When Y$_4$ScTe$_5$ (I4/mmm) is calculated with r2SCAN+rVV10, the Drude plasma frequency is 3.54 eV, the rms Fermi velocity ⟨v_F²⟩^(1/2) is 5.56 ×10⁵ m/s, the ρ$_0$ × λ is 23.1 ×10⁻¹⁶ Ω m², the smallest principal plasma frequency is 1.29 eV, the largest principal value of ω$_p$ is 4.23 eV and the resistivity × MFP along the best axis is 16.3 ×10⁻¹⁶ Ω m².
We ran r2SCAN+rVV10 on MnNbSe$_4$ (C2/m) and found that its enthalpy of formation is -0.79 eV/atom.
We ran DFT-r2SCAN on Zr$_6$As$_2$N (C2/m) and found that its average imaginary part of the interband relative permittivity (800–2500 nm) is 29.
We ran DFT-r2SCAN on Ta$_3$O$_7$F (Cmmm) and found that its B/G ratio is 1.99, its longitudinal sound velocity is 7.11 km/s, its shear sound velocity is 3.90 km/s, its average sound velocity is 4.35 km/s, its T$_D$ is 564 K and its amorphous limit of the lattice thermal conductivity is 1.6 W m⁻¹ K⁻¹.
We ran DFT-r2SCAN on the Mössbauer hyperfine parameters of 121Sb in MnPt$_3$Sb$_8$ (R$\bar{3}$) and found that its site-averaged isomer shift δ$_{IS}$ (rel. to InSb) is -0.46 mm/s.
When PaPuO4 (I41/amd) is calculated with r2SCAN+U, the magnitude of the Pu spin magnetic moment with spin-orbit coupling is 4.18 Bohr magnetons and the net spin magnetisation including spin-orbit coupling is 4.82 μB per formula unit.
We ran DFT-r2SCAN on ScRu$_4$Sn$_6$ (I$\bar{4}$2m) and found that its tin 5p occupation number per atom is 2.5 and its mean energy of the filled tin 5p states measured from the Fermi level is -2.81 eV.
When Ba$_2$Mg$_6$AgAl (R$\bar{3}$m) is calculated with DFT-r2SCAN, the R(450 nm) is 66 %, the R(550 nm) is 65 %, the R(633 nm) is 65 % and the R(650 nm) is 64 %.